Within r²SCAN+rVV10, a MoP (0001) (P6̄m2)/Ru (0001) (P6₃/mmc) stack, lattice match 4 is found to have a work of separation per unit area of 5.67 J/m², a shortest nearest-neighbor distance across the interface of 2.47 Å and an interfacial contact potential of -0.867 eV.
Within r²SCAN+rVV10 with HSE06 band edges, SmRh (110) (Pm3̄m) on a GaAs (110) (F4̄3m) substrate (remark: this method failed a lab check: a barrier's change between two metals on one substrate; 4f levels left out) is found to have a ΦBn of 0.557 eV and a ΦBp of 0.749 eV.
a Sb₂Te (0001) (P3̄m1)/TaN (100) (Fm3̄m) stack was studied in r²SCAN+rVV10, where its work of separation per unit area equals 0.875 J/m², its shortest nearest-neighbor distance across the interface equals 2.85 Å and its interfacial contact potential equals 1.19 eV.
Fm-3m Ag(110) on R-3m RbSmS2(10-14) was studied in r²SCAN+rVV10 with HSE06 band edges (remark: this method failed a lab check: a barrier's change between two metals on one substrate; 4f levels left out), where its ΦBn equals 0.669 eV and its ΦBp equals 2.42 eV.
Within r²SCAN+rVV10 with HSE06 band edges, LaZn (110) (Pm3̄m) on a LuNiSb (110) (F4̄3m) substrate (remark: this method failed a lab check: a barrier's change between two metals on one substrate) is found to have a ΦBn of 0.309 eV and a ΦBp of 0.0349 eV.
WTe2 on WSSe was studied in r²SCAN+rVV10 with HSE06 band edges (remark: this method failed a lab check: barrier for holes), where its valence band step from WTe₂ to WSSe equals -0.507 eV.
I41/amd YSi2(001) on Pm-3m BaNbO3(100) was studied in r²SCAN+rVV10, where its work of separation per unit area equals 2.01 J/m², its shortest nearest-neighbor distance across the interface equals 2.01 Å and its interfacial contact potential equals 2.12 eV.
a CaCN₂ (011̄2) (R3̄m)/Bi₂Se₃ (0001) (R3̄m) stack was studied in r²SCAN+rVV10, where its work of separation per unit area equals 0.328 J/m², its shortest nearest-neighbor distance across the interface equals 3.16 Å and its interfacial dipole energy equals -0.0261 eV.
Within r2SCAN meta-GGA, BaCu₂Ge(012) (Pmmn, no. 59) is found to have an electron work function of 3.17 eV.
an Y₂C₃ (110) (I4̄3d)/BaPdS₂ (110) (Cmcm) stack was studied in r²SCAN+rVV10, where its shortest nearest-neighbor distance across the interface equals 2.56 Å and its interfacial dipole energy equals 0.389 eV.
Fm-3m Cu(100) on Pa-3 SrN2O6(100) was studied in r²SCAN+rVV10 (remark: this method failed a lab check: work of separation), where its work of separation per unit area equals 0.391 J/m².
beta-GaO(OH) (Pmn21) was studied in HSE06 with spin-orbit coupling where it matters, over all directions, where its electron effective mass m* equals 0.32 m₀.